{"compound": "reaction Ru(cymene)* + O* → Ru(cyclo[C(CH(CH2)(CH3))CHCHC(CH3)CHCH])* + OH* on Ru(10-15)", "system": "cymene: p-cymene", "method": "harmonic transition-state theory on r2SCAN+rVV10//rev-vdW-DF2", "remark": "the same calculation in rev-vdW-DF2 missed its lab check on barriers; an adsorbate's ring lies on the surface, and has nearly left its metal", "log10 of the forward rate constant in s⁻¹ (200 °C, per site at unit coverages)": -3.2, "log10 of the forward rate constant in s⁻¹ (300 °C, per site at unit coverages)": -0.4, "log10 of the forward rate constant in s⁻¹ (400 °C, per site at unit coverages)": 1.5}
{"compound": "reaction NbH3Cp2(g) + 4 SiH3Cl(g) → NbSi2(s) + 2 CpH(g) + 2 SiH2Cl2(g) + 9/2 H2(g)", "method": "rev-vdW-DF2", "remark": "this method missed its lab check, putting depositions too far uphill", "electronic reaction energy [eV]": -0.99, "reaction free energy with each gas at 1 bar (200 °C) [eV]": -3.03, "reaction free energy with each gas at 1 bar (300 °C) [eV]": -3.44, "reaction free energy with each gas at 1 bar (400 °C) [eV]": -3.85}